Simulation summary

Q: What does r2SCAN+rVV10 give for layered hexagonal (held flat) GaN with Li on 12.5% of the cation sites and Ti on 25% of the cation sites (stress-free, one quasi-random Ga30Ti12Li6N48 cell) (remark: not checked against measurements)?
A: The energy relative to the wurtzite phase is 170.8 meV per formula unit.

Q: What does DFT-r2SCAN give for cation-codoped polar orthorhombic Hf0.5Zr0.5O2 containing La (6.25% of cation sites) and W (3.12% of cation sites) (stress-free, one quasi-random Zr15Hf14La2WO64 cell, uniform polarization reversal with the polar and spacer layers swapping roles) (remark: not checked against measurements)?
A: The polarisation switching barrier is 34.4 meV per formula unit, the energy difference between the reversed and initial states at fixed dopant positions is 3.2 meV per formula unit and the half of the polarisation reversal 2P_s along the c-axis is 49.0 μC/cm2.

Task: estimate the HSE06 on r2SCAN geometries result for an O atom (bonded to 3 Ga; 3.33 Å from the defect) at interstitial H (charge -1; as a hydroxyl; nearest metals Ga at 2.5 Å, Ga at 2.6 Å, Ga at 2.9 Å, Ga at 3.2 Å and Ga at 3.2 Å) in am-Ga2O3 (remark: such values missed their lab check; a learned potential made the glass; it may ionize in a larger cell; metals trap two of the electrons).
Answer: NQCC C_Q for ¹⁷O 5.24 MHz

Q: What does rev-vdW-DF2//r2SCAN+rVV10 give for the etch step (*O)2Si(OH)2 + HF(g) + HF(g) → (*O)2SiF(OH) + HF(g) + H2O(g) (HF replacing OH, with a second HF as the proton's relay) on amorphous SiO2 with an OH coverage of 4.1 nm⁻² (at a site where one Si atom starts bonded to O at 1.60, O at 1.63, O at 1.64, O at 1.64 Å, 1.45 nm² cell) (remark: not checked against measurements; one patch of a glass that a learned potential made; one site of one small amorphous model; the surface is metastable, as it has a lower form)?
A: The E_coads of both molecules before reaction (negative if bound) is -1.25 eV, the ΔE (separated reactants → separated products) is -0.13 eV, the best-site net reaction energy including product desorption, relative to the separated reactants is -0.27 eV, the reaction energy before product desorption, relative to the separated reactants is -0.94 eV and the combined desorption energy of the two gas-phase products is 0.81 eV.

Q: What does harmonic transition-state theory on RPBE//rev-vdW-DF2 give for TaNCl4* + HCl* formation from Ta(HCl)NCl4* on the (10-11) plane of ε-TaN with a terminating N layer (remark: no saddle, as the path falls straight to the products; a reactant or product has no intact minimum; further bonds break past the saddle)?
A: The 200 °C forward rate constant, log10(k/s⁻¹) is 13.0, the 300 °C forward rate constant, log10(k/s⁻¹) is 13.1 and the 400 °C forward rate constant, log10(k/s⁻¹) is 13.1.

Q: What does r2SCAN+rVV10//rev-vdW-DF2 give for SiHCl3* → SiHCl2* + Cl* over Si-terminated NbSi2(10-12) in the presence of 7.8 CH3 per nm² (1.53 nm² cell) (remark: the same calculation in rev-vdW-DF2 missed its lab check on clean surfaces' barriers; the surface itself rearranges; the barrier may be too high, as the path starts above the reactants' lowest state; the layer rearranges into a higher form than its reference, and a lower one may exist; may include a further rebuilding of the surface; the barrier may be too low, as DFT didn't follow the whole path)?
A: The Ea from the adsorbed reactant is 2.73 eV and the reverse reaction barrier with respect to separately adsorbed products is 2.81 eV.

Task: estimate the ωB97M-V/SMD//B3LYP-D4 result for the second transition state in the aqueous cleavage of the Sn-O bond of Sn(CH3)(OH)2-OSn(OH)2CH3 (a cluster model of a tin-oxo resist) by HO2⁻ (keeping its O-O bond) (3 further explicit waters, etchant at 1 mol/L, a path on which the metal first binds the new group; at this point: Sn-O breaks).
Answer: Wiberg index of the scissile Sn–O bond to the leaving group 0.09, central Sn atomic charge (IAO) 1.80 e and IAO charge on the leaving O -0.88 e

Task: estimate the RPBE//rev-vdW-DF2 result for CH3CH(CH3)OH* → CH3CH(CH3)O* + H* on Ru(0001) precovered with 9.8 O/nm² (1.02 nm² cell).
Answer: Ea from the adsorbed reactant 1.36 eV and ETS(covered) − ETS(clean), both relative to the gas phase 0.27 eV

Task: estimate the r2SCAN+rVV10 on r2SCAN geometries result for the recoil ejection of W from the surface of W(110), with half a layer of O in threefold hollows (2×1) (kick along the outward normal to the W atom, which has 10 W-W and 2 W-O bonds to the surface and lies 1.14 Å below the highest atom, 1.13 nm² cell at 0 K) (remark: the same calculation in r2SCAN missed its lab check on differences between elements' cohesive energies; the free atom's calculated spin isn't the real one's).
Answer: unrelaxed removal energy of neutral W (all atoms fixed) 11.80 eV

Q: What does PBEsol ΔSCF on r2SCAN+rVV10 geometries give for a Si atom (in a molecule with no bond to the surface; bonded to N and 3 C; one of 2 alike) of intact adsorbed SiMe3(NHSiMe3) on amorphous Si3N4 with NH2 and NH surface densities of 4.3 and 4.3 nm⁻², respectively (coverage 0.86 per nm²) (remark: not checked against measurements; one small patch, and a learned potential made the glass; the surface is metastable, as it has a lower form)?
A: The Si 2p3/2 XPS binding-energy shift relative to Si bonded to N and 3 C in SiMe3(NHSiMe3) vapour is -1.52 eV.

Task: estimate the LAK on r2SCAN geometries result for an In atom (bonded to 6 O; 2.52 Å from the defect) at interstitial H (charge -1; as a hydroxyl; nearest metals In at 2.5 Å, Ga at 2.7 Å, In at 2.8 Å, In at 2.8 Å and In at 3.1 Å) in amorphous In-Ga oxide (In:Ga = 3:1) (remark: such values missed their lab check, which had only other elements; a learned potential made the glass; metals trap two of the electrons, and in HSE06 such forms are almost never as stable as charge +1).
Answer: ¹¹⁵In quadrupole coupling C_Q (eQV_zz/h) -267 MHz

Q: What does LDA on PBEsol geometries give for a random distribution of In on the Ru sublattice of ruthenium aluminide (space group Pm-3m, cubic) (11.8 per 100 lattice sites, or 24% of the Ru sites)?
A: The N(EF) is 0.32 states/(eV atom).